{"compound": "GeSe", "space_group": "P63/mmc", "method": "SCAN", "average DOS within approximately ±0.2 eV of the Fermi level [states/eV per atom]": 0.161, "average band velocity magnitude at EF [10⁵ m/s]": 4.251}
{"compound": "La2Co4InGa3", "space_group": "P-4m2", "method": "DFT-r2SCAN", "average DOS within approximately ±0.2 eV of the Fermi level [states/eV per atom]": 0.605}
{"compound": "TiRhCo2", "space_group": "P4/mmm", "method": "WC", "average DOS within approximately ±0.2 eV of the Fermi level [states/eV per atom]": 1.261, "average band velocity magnitude at EF [10⁵ m/s]": 2.691}
{"compound": "HfAuB4", "space_group": "P6/mmm", "method": "DFT-r2SCAN", "average DOS within approximately ±0.2 eV of the Fermi level [states/eV per atom]": 0.331}
{"compound": "In4AgAl3", "space_group": "P4/mmm", "method": "LDA (VWN)", "average DOS within approximately ±0.2 eV of the Fermi level [states/eV per atom]": 0.414}
{"compound": "TaNbRu2Ir4", "space_group": "Pmm2", "method": "DFT-PBEsol", "average DOS within approximately ±0.2 eV of the Fermi level [states/eV per atom]": 0.668}
{"compound": "ordered Al0.5Ga0.5Te", "space_group": "P4/nmm", "system": "-1% biaxial strain in the (001) plane", "method": "DFT-PBEsol", "remark": "doubtful: the k-mesh, or the interpolation on it, may be too coarse", "average DOS within approximately ±0.2 eV of the Fermi level [states/eV per atom]": 0.428}
{"compound": "Sn2CuIn2", "space_group": "C2/m", "method": "DFT-PBEsol", "remark": "doubtful", "average DOS within approximately ±0.2 eV of the Fermi level [states/eV per atom]": 0.378}
{"compound": "Mg7Bi2", "space_group": "P-31m", "system": "on the lattice of In7Bi2", "method": "DFT-HSE06", "remark": "doubtful", "average DOS within approximately ±0.2 eV of the Fermi level [states/eV per atom]": 0.564}
{"compound": "TiPt7", "space_group": "I4/mmm", "system": "-0.5% biaxial strain in the (001) plane", "method": "vdW-DF2", "average DOS within approximately ±0.2 eV of the Fermi level [states/eV per atom]": 0.944}
{"compound": "NbCrPt6", "space_group": "P-6m2", "method": "DFT-HSE06", "average DOS within approximately ±0.2 eV of the Fermi level [states/eV per atom]": 0.472, "spin polarization near the Fermi level [%]": 29.65, "largest atomic spin magnetic moment [Bohr magnetons]": 3.485}
{"compound": "NbC", "space_group": "P-6m2", "system": "-0.8% uniaxial strain along [0001]", "method": "DFT-r2SCAN", "average DOS within approximately ±0.2 eV of the Fermi level [states/eV per atom]": 0.787, "average band velocity magnitude at EF [10⁵ m/s]": 3.683, "strain energy [meV atom⁻¹]": 1.479, "longitudinal stress in uniaxial tension (+) or compression (−) [GPa]": -5.093}